We ran SevenNet-l3i5+D3(BJ) (machine-learned potential) on ordered ScIn0.5Ga0.5O3 [R3] and found that its bulk modulus K is 179 GPa.